Simulation summary

crystal	space group	method	result
triclinic C20H26CuN4O8	P-1	r²SCAN+rVV10	magnetization M 0.0 μB/atom
Ta11Ru	Immm	DFT (r2SCAN)	E_f -0.1 eV/atom
orthorhombic Mg2Zn2In3	Cmmm	DFT (r2SCAN)	L* (CIELAB colour) 93; a* coordinate in CIELAB color space -1; CIELAB b* 0.00; C* (CIELAB color) 1
rhombohedral Ag3AsO4	R3c	r²SCAN shifted to the HSE06 gap	calculated energy difference ΔE (absorption onset minus band gap) 0.48 eV; photon energy at which the direct absorption coefficient reaches 10 μm⁻¹ 3.61 eV; direct contribution to the absorption coefficient at 589 nm 3.2 per μm; ideal solar cell efficiency η (thickness L = 0.5 μm, direct absorption) 21.0 %
Na2PbNpBr8	P2/m	r²SCAN+rVV10	atomic volume 33 Å3/atom
trigonal TlGaMo2O8	P-3m1	r²SCAN shifted to the HSE06 gap	RI (long-wavelength limit) 1.95; optical permittivity ε_opt 3.81; n(589 nm) 2.00; Δn (long-wavelength limit) 0.030; birefringence Δn at 589 nm 0.029; reciprocal dispersive power 27
tetragonal MnCoRh2	P4/mmm	DFT (r2SCAN)	volume-normalised absorption cross-section of a small spherical particle in water over 400–700 nm 14 μm²/μm³; volume-normalised absorption cross-section of a small spherical particle in water over 700–1350 nm 4.4 μm²/μm³
tetragonal CaMg2Au4	I4/mmm	DFT (r2SCAN)	plasma frequency ωp 5.44 eV; rms band velocity at the Fermi level 8.76 ×10⁵ m/s; resistivity–mean free path product (ρλ) 16.6 ×10⁻¹⁶ Ω m²; plasma frequency along the direction where it is lowest 5.14 eV; maximum Drude plasma frequency 5.59 eV; resistivity scaling figure of merit ρλ for the best axis 15.7 ×10⁻¹⁶ Ω m²
monoclinic FrMnF4·2H2O	C2/c	hybrid DFT (HSE06)	largest unsigned sphere-projected magnetic moment among manganese sites 3.29 μ_B
Ca2Al	I4/mmm	DFT (r2SCAN)	hyperbolic bandwidth 0.00 eV; avg. Im ε_inter for λ from 800 to 2500 nm 27
monoclinic Fe13Co2	C2/m	DFT (r2SCAN)	principal component of the electric field gradient at the cobalt site 0.20 ×10²¹ V/m²; asymmetry parameter of the electric field gradient at Co 0.94; Co quadrupolar coupling constant CQ (absolute value) 2.00 MHz; max. NQR freq. (Co) 0.387 MHz
monoclinic Rb3SnSb3	Cm	r²SCAN+rVV10	imaginary part of the interband dielectric function at 3 eV 14; imaginary part of the interband dielectric function at 5 eV 5.5
Na3LiMo2O6	P-1	r²SCAN+U	conduction-band effective mass at 13° from [110] 2.4 m₀; conduction-band effective mass at 18° from [1−11] 3.7 m₀; conduction-band effective mass at 19° from [1−1−1] 11 m₀
trigonal Fr3LaSb2O6	P-3m1	DFT (r2SCAN)	Sb 5p orbital occupancy per atom 1.8; Sb 5p-band center vs. VBM (occupied states) -2.79 eV; O 2p orbital occupancy per atom 5.0; O 2p-band center vs. VBM (occupied states) -1.83 eV
SrY2Pt9	R-3m	DFT (r2SCAN)	imaginary part of the interband dielectric function at 3 eV 13; imaginary part of the interband dielectric function at 5 eV 5.6
LaCuAl	P21/c	DFT (r2SCAN)	unscreened Drude plasma energy 2.69 eV; unscreened plasma energy (minimum over polarisation directions) 2.39 eV; lowest plasmon frequency 12.51 eV; localized surface plasmon resonance quality factor −ε1/ε2 at 633 nm 0.13; fraction of incident sunlight absorbed by an opaque specimen 41 %; light transmittance τv of a 10 nm layer 25 %
orthorhombic CaMgPt2P2	Pmc21	DFT (r2SCAN)	calculated electronic band gap Eg with SOC included 0.00 eV
Hf5CuZn4	P4/mmm	DFT (r2SCAN)	ρλ along the worst axis 79.1 ×10⁻¹⁶ Ω m²
orthorhombic Eu(NH3)(BH4)2	Pnma	r²SCAN shifted to the HSE06 gap	index of refraction along a at a wavelength of 589 nm 1.69; nb(589 nm) 1.70; refractive index nc at 589 nm 1.70
CaAlAtO6	P-31c	hybrid DFT (HSE06)	calculated electronic band gap 3.0 eV
hexagonal Sc3Zr2Bi3	P63/mcm	DFT (r2SCAN)	mean Bader charge on scandium atoms 1.30 e; mean Bader charge on zirconium atoms 0.84 e; mean Bader charge on bismuth atoms -1.86 e
monoclinic Sr7Pd4O15	Pc	DFT (r2SCAN)	shear modulus of elasticity 48.9 GPa; elastic modulus (E) 127 GPa; Poisson ratio 0.30; crystallographic density Dx 5.80 g/cc; bulk modulus 106 GPa; elastic anisotropy (universal index) 0.39
Zr8Fe2Ni	C2/m	DFT (r2SCAN)	plasma frequency ωp 1.88 eV; rms band velocity at the Fermi level 1.72 ×10⁵ m/s; resistivity–mean free path product (ρλ) 26.6 ×10⁻¹⁶ Ω m²; plasma frequency along the direction where it is lowest 1.55 eV; maximum Drude plasma frequency 2.22 eV; resistivity scaling figure of merit ρλ for the best axis 20.7 ×10⁻¹⁶ Ω m²
orthorhombic ordered K2ZnSn0.5Ge0.5	Amm2	hybrid DFT (HSE06)	calculated electronic band gap 0.7 eV
tetragonal NaLuZn2F8	I422	r²SCAN shifted to the HSE06 gap	RI (long-wavelength limit) 1.50; optical permittivity ε_opt 2.24; n(589 nm) 1.51; Δn (long-wavelength limit) 0.010; birefringence Δn at 589 nm 0.010; reciprocal dispersive power 94
trigonal K3LiPu2O9	P-3m1	DFT (r2SCAN)	magnitude of ms(Pu) with SOC 1.10 μ_B
CaMo6Te6	P-6	r²SCAN+rVV10	reflectance at a wavelength of 450 nm 48 %; reflectance at a wavelength of 550 nm 42 %; reflectance at a wavelength of 633 nm 43 %; reflectance at a wavelength of 650 nm 43 %
Na3Ca2SbS6	C2/m	DFT (r2SCAN)	atomic volume 22 Å3/atom
monoclinic NbCo2B	P21/c	DFT (r2SCAN)	K0 242 GPa
orthorhombic BaAlAs2	Immm	r²SCAN+rVV10	reflectance at a wavelength of 450 nm 27 %; reflectance at a wavelength of 550 nm 26 %; reflectance at a wavelength of 633 nm 32 %; reflectance at a wavelength of 650 nm 34 %
orthorhombic Ag2ClF2	Fddd	DFT (r2SCAN)	electron effective mass 2.10 m₀
orthorhombic Zr3Cu9Al2	Immm	DFT (r2SCAN)	reflectance at a wavelength of 450 nm 49 %; reflectance at a wavelength of 550 nm 54 %; reflectance at a wavelength of 633 nm 58 %; reflectance at a wavelength of 650 nm 59 %